crystal  symmetry  case  method  E_surf [J m-2]
rubidium aluminate  Fd-3m  (100) slab  r2SCAN  1.23